low-cristobalite SiO2 (101) facet terminated by single silanols at 4.9/nm², surface O atom (bonded to H and Si, and to Hf of the adsorbate; donating an H bond to O; level with the adsorbate-free surface's top heavy atom) beside the adsorbed product of the step O-HfBr3* + H2S → O-HfBr2(SH)* + HBr (earlier: HfBr4 binds at O-H and loses Br as HBr), 0.61 nm⁻² coverage by PBEsol ΔSCF on r²SCAN+rVV10 geometries (remark: its lab check passed, but had no case like this; the product may have lower forms) -> binding energy Eb of the oxygen 1s level with respect to the vacuum level of the surface without adsorbates (calibrated to one measured line) 539.31 eV, ΔEB(O 1s) relative to the substrate line 1.37 eV
MoO2Cl2* + Si* → MoO2Cl* + SiCl* on Mo(110) predosed to 16.9 Si per nm², 1.12 nm² surface supercell by RPBE//rev-vdW-DF2 (remark: this method puts whole depositions too far uphill; the surface itself rearranges; the layer rearranges into a higher form than its reference, and a lower one may exist; a ligand has nearly left the adsorbed molecule) -> ΔEr (each adsorbed species calculated separately) -1.08 eV
surface reaction Al(N(CH3)2)3(ads) + TiBr4(ads) → Al(N(CH3)2)3Br(ads) + TiBr3(ads) on Al-terminated γ-TiAl(110) by harmonic transition-state theory on RPBE//rev-vdW-DF2 (remark: may include the slab's own magnetism; the program warned about an electronic state) -> common logarithm of the rate constant of the forward reaction in s⁻¹ per site, at 200 °C and unit coverages 2.5, common logarithm of the rate constant of the forward reaction in s⁻¹ per site, at 300 °C and unit coverages 4.3, common logarithm of the rate constant of the forward reaction in s⁻¹ per site, at 400 °C and unit coverages 5.6, log10 of the reverse rate coefficient in s⁻¹ per surface site at 300 °C, for unit coverages of the reacting species 7.6
product complex for the gas-phase silylation reaction TaI5 + Si2H6 → Ta(SiH3)I4 + SiH3I, total electron spin 0 by PW6B95-D3(BJ)//ωB97X-D3(BJ) (remark: not checked against measurements) -> ΔH(298 K) relative to separated reactants 3.1 kJ/mol
beta-Ga2O3 in C2/m, In on Ga's site, charge 0, on the Ga site with 6 O at 1.94 to 2.07 Å, atom: Ga with 6 O at 1.95 to 2.07 Å, 4.6 Å from the defect by r2SCAN -> ground-state q_Bader(Ga) 2.00 e, change in Ga Bader charge relative to the perfect crystal 0.00 e
Si DB backed by three Si atoms near the Si(001)/SiO2 interface, 0.7 Å into the Si from interface 2, total charge +1, reaction: Si-H + H in a bond of the channel → bare Si + H2 by HSE06 + transition-state theory with a kT/h prefactor (remark: one path at one site in one model; an end point may not be fully relaxed; this method missed its lab check) -> log10 of the backward rate constant in s⁻¹, including ZPE correction, at 125 °C 8.8, log10 of the backward rate constant in s⁻¹, including ZPE correction, at 400 °C 10.7
clean Si(001) 2×1, reaction AsH3(g) → AsH2* + H* (dissociative adsorption) at facing atoms of two dimer rows (bare Si and bare Si), surface cell area 2.36 nm² by r²SCAN+rVV10 (remark: not checked against measurements) -> adsorption energy before reaction, E(adsorbed) − E(separated) -1.01 eV
3 ML film of WSe2 with layer sequence (AbA)(BcB)(CaC), stacking sequence read from the bottom up, capital letters denote anions by r²SCAN+rVV10 (remark: not checked against measurements) -> vacuum-aligned VBM at Γ (upper-side vacuum) -5.171 eV, proportion of the valence-band-edge state localised in layer 1 from the bottom 16 %, proportion of the valence-band-edge state localised in layer 2 from the bottom 58 %, proportion of the valence-band-edge state localised in layer 3 from the bottom 27 %, E_CBM at wave vector 0.53 × ΓK w.r.t. the vacuum above the top surface -3.801 eV, fraction of the CBM state localized on layer 1 from the bottom 37 %